Simulation summary

HSE predicts that the vacancy–vacancy complex (V_B–V_N) in zinc-blende BN (charge +2, spin 1, about C3v symmetry, nucleus: B with 4 N at 1.53 to 1.58 Å, 1.53 Å from the atom with the most spin, mean of 3 alike) (remark: in a test radical the isotropic part was over 25% off the all-electron value) has an isotropic ¹¹B hyperfine coupling constant of -8.22 MHz and a ¹¹B anisotropic hyperfine constant b (A∥ = a + 2b) of 1.12 MHz. HSE06 on r²SCAN geometries predicts that a Zn atom (with a share of the trapped electrons; neighbours O at 1.93, 2.05 and 2.20 Å; nearest metal Ga at 2.39 Å; 4.01 Å from the defect) at interstitial H (charge -1; as a hydroxyl; nearest metals Ga at 2.4 Å, Zn at 2.5 Å, Zn at 2.6 Å, In at 2.7 Å and In at 2.8 Å) in a-InGaZnO4 obtained at a quenching rate of 3 K ps⁻¹ (remark: such values missed their lab check; a learned potential made the glass; metals trap two of the electrons, and in HSE06 such forms are almost never as stable as charge +1; includes a lasting rearrangement of the glass) has a ⁶⁷Zn quadrupole coupling C_Q (eQV_zz/h) of -26.6 MHz and an electric field gradient asymmetry parameter of 0.74. r²SCAN+rVV10 predicts that the OH/C54-TiSi2(001) adsorption system with a bare substrate (coverage 0.64 per nm², intact) (remark: the thin slab distorts; the surface is metastable, as it has a lower form) has a d_min(O_ads-Ti_surf) of 1.82 Å and a largest change in O–H bond distance upon adsorption of -0.015 Å. RPBE//r²SCAN+rVV10 gives the etch step NF3(g) → F (on 1 Hf) + NF2 (on 1 Hf) (NF3 breaking its N-F bond) on m-HfO2(-111), clean surface (1.31 nm² cell) (remark: not checked against measurements; its electronic state is in doubt) a barrier height for the reverse reaction of 0.53 eV. HSE predicts that a dangling bond on an N atom bonded to three Ga, near the Al2O3–GaN(0001) interface (1.1 Å into the GaN from interface 2, the N face, (000-1), of GaN against Al2O3, total charge 0, reaction: N-H → bare N + H on a nearby anion) (remark: one path at one site in one model; not checked against measurements) has an Ea (forward) of 2.18 eV, a backward barrier of 0.04 eV and a reaction energy of 2.14 eV. ωB97M-V//ωB97X-D3(BJ) gives the reactant complex of the gas-phase ligand exchange Si(CH3)3(N(CH3)2) + BH3 → SiH(CH3)3 + BH2N(CH3)2 (singlet) (remark: not checked against measurements) a relative enthalpy at 298 K (vs. separated reactants) of -141.6 kJ/mol. HSE gives Er-substituted wurtzite GaN (33.3% cation-site substitution) (stress-free, one quasi-random Ga32Er16N48 cell) (remark: not checked against measurements) a basal-plane static dielectric constant at fixed strain of 10.63 and an ε∥(0) for E ∥ c at fixed strain of 13.61. RPBE at r²SCAN's lattice predicts that the In–C complex (In_Si–C_i) in Si (charge -1, Cs symmetry, local vibrational mode: the 2nd highest of 3) has a harmonic vibrational frequency (64-site supercell, single k-point) of 798 cm^-1. r²SCAN ΔSCF gives interstitial H in CuAu-I ordered InGaAs2 (P-4m2) (In and Ga in alternate (001) planes (the real alloy is mostly random), charge +1, atom: Ga with 3 As at 2.41 to 2.43 Å, 2.0 Å from the defect) (remark: such values missed their lab check, which had only other elements; one k-point can split like atoms by about 0.3 eV) an EB(Ga 2p) − EB(Ga 2p, perfect crystal) of 0.69 eV, an initial-state component of the gallium 2p XPS chemical shift, referenced to the defect-free host of 0.72 eV and a screening contribution to the Ga 2p binding-energy shift with respect to the pristine crystal of -0.03 eV. optB88-vdW//r²SCAN+rVV10 predicts that the reaction [C4H9S]* + MoCl5 → Cl* + [C4H9S]MoCl4 at a full inhibitor layer of butanethiol (bound by BuSH + OH* → C4H9S* + H2O; 2.7 per nm²) on amorphous TiO2 with 4.1×10¹⁴ OH/cm² (1.46 nm² cell) (remark: not checked against measurements; one patch of a glass that a learned potential made; the separated products may be too high) has an energy of the separated products relative to the separated reactants of -0.38 eV. r²SCAN+rVV10 gives CdMe2 adsorbed on α-cristobalite SiO2(101) with 4.9 single silanols per nm² (coverage 0.61 per nm², intact) a deformation energy of the surface of 0.10 eV, an adsorbate preparation energy of 0.06 eV, an interaction energy of the deformed adsorbate and surface of -0.76 eV and a non-local van der Waals contribution to the adsorption energy of -0.23 eV. r²SCAN-D4//ωB97X-D3(BJ) predicts that the gas-phase ion-pair formation e⁻ + AlH2(nBu) → AlH2⁻ + nBu⁺ (rearranged) + e⁻ (remark: not checked against measurements) has a 0 K thermochemical threshold energy of 9.21 eV. HSE gives Au adatom, Se side, on free-standing monolayer Janus 2H-WSSe (remark: such sites, shapes and spins missed their lab check) a z(Au) − z(outer atomic plane), charge state q = 0 of 2.39 Å, an atomic charge of Au by Bader partitioning, total charge 0 of -0.11 e, a total spin magnetization for charge state -1 of 0.0 Bohr magnetons, a shortest Au–Se bond length, charge state -1 of 2.99 Å, a z(Au) − z(outer atomic plane), charge state q = -1 of 2.37 Å and an atomic charge of Au by Bader partitioning, total charge -1 of -0.47 e. r²SCAN+rVV10//rev-vdW-DF2 gives bond cleavage in C2H2* yielding CHC* and H* on the Mo/N-terminated (001) facet of β-phase Mo2N (remark: not checked against measurements) a ΔE of reaction with adsorbates at infinite separation of -0.10 eV. r²SCAN+rVV10 gives a 2-atom Au cluster on bare TiC(100) (unreacted with the surface) (remark: this method missed its lab check) an energy of the heaped or upright form less the flat-lying form of 0.12 eV. transition-state theory on rev-vdW-DF2//r²SCAN+rVV10 predicts that (cyclopentadienyl)tris(dimethylamido)hafnium adsorbed on a full inhibitor layer of diethyl sulfide (bound by Et2S → C2H5S* + C2H5*; 2.5 per nm²), less one molecule per cell, on clean Ru(0001) surface (1.57 nm² cell, gas at 10 Pa) (remark: not checked against measurements; with estimated vibrations) has a log₁₀ of the equilibrium fractional surface coverage of the undissociated molecule at 250 °C, reactions excluded of -4.5.